DFT results

According to rVV10+U, Mn2OSe (space group P-4m2) ((001) plane strained biaxially by -1%) has a computed band gap of 0.32 eV.

According to r2SCAN+rVV10, NbReSe3Te (space group P3m1) has a density of states within about 0.2 eV of the Fermi level of 0.821 states/eV per atom.

At the GGA-PBE level, Sm2Fe9Co6Al2 (space group R-3m) shows an energy of formation of -0.12 eV/atom.

At the GGA-PBEsol level, orthorhombic Ca2Si (space group Pnma) (-3% uniaxial strain along [010]) (remark: without LO-TO splitting) shows a top optical phonon of 267 cm-1.

According to PET-OMat-S (machine-learned potential), HfZr3C4 (space group Pm-3m) has a volume of 12.9 Å³/atom.

At the GGA-PBEsol level, La2AlNiO6 (space group P4/mmm) ((001) plane strained biaxially by -0.5%) shows a net moment of 0.02 μB/atom.

According to GW (G0W0 from PBE), KO3Br (space group R3m) ((0001) plane strained biaxially by -1%) has a computed band gap of 6.57 eV.

According to GGA-PBE, Pb11Bi (space group Pmm2) (+1.6% [001] uniaxial strain) (remark: doubtful) has a density of states within about 0.4 eV of the Fermi level of 0.468 states/eV per atom.

According to SevenNet-0 (machine-learned potential), HgMg3S2Se2 (space group P3m1) (remark: without LO-TO splitting) has a top optical phonon of 330 cm-1.

According to LAK, Pb5SeTe4 (space group R-3m) (remark: doubtful) has a mean electron mass of 0.18 m_e.

According to r2SCAN meta-GGA, copper metasilicate (space group Imm2) has an energy of formation of -1.87 eV/atom.

At the GGA-PBEsol level, Ni6GaAl (space group P4/mmm) (+3% biaxial strain in the (001) plane) shows a strain normal to the (001) plane of -4.058 %.

According to GGA-PBEsol, Na4SSe (space group P4/mmm) ((001) plane strained biaxially by -2%) has an energy relative to the unstrained cell of 4.411 meV/atom and a mean in-plane stress, positive in tension of -1.181 GPa.

At the GGA-PBE level, SrAl2SnO6 (space group R3) shows an energy of formation of -2.47 eV/atom.

According to GGA-PBEsol, Ca3MgO4 (space group P4/mmm) has a shear modulus (Hill average) of 84.13 GPa, a Young's modulus (Hill average) of 204.6 GPa, an elastic constant C11 of 229.7 GPa, an elastic constant C12 of 65.65 GPa and an elastic constant C13 of 63.24 GPa.

According to GGA-PBE, CaRuO2S (space group P4/mmm) (remark: doubtful) has a net moment of 0.13 μB/atom.

According to GGA-PBEsol, CaZrO3 (space group P4mm) (on the lattice of PbZrO3) (remark: doubtful) has a hole mass (harmonic mean over directions) of 1.642 m_e.

At the HSE06@PBE level, W2Mo2STe7 (space group Pm) (+1% [100] uniaxial strain) shows a computed smallest direct gap of 1.202 eV.

According to GGA-PBE, Cs3TiF7 (space group P4/mbm) ((001) plane strained biaxially by +2.4%) has a strain normal to the (001) plane of -1.971 %.

At the GGA-PBEsol level, CsCl-type cobalt aluminide shows a volume of 11.2 Å³/atom.

According to GGA-PBE, CuFe (space group P-6m2) ((10-10) plane strained biaxially by -3%) has a volume of 11.6 Å³/atom.

At the WC level, a free-standing 2D crystal of niobium diselenide shows a density of states within about 0.2 eV of the Fermi level of 0.862 states/eV per atom.

At the PET-MAD-S 1.6 (machine-learned potential) level, Mo2Ru2CP3 (space group P3m1) shows a shear modulus (Hill average) of 110.9 GPa, a Young's modulus (Hill average) of 286.0 GPa, an elastic constant C11 of 310.3 GPa, an elastic constant C12 of 153.4 GPa, an elastic constant C13 of 174.5 GPa and an elastic constant C33 of 451.1 GPa.

According to PET-OMat-S (machine-learned potential), BaSrZrNbO6 (space group F-43m) has a volume of 14.5 Å³/atom.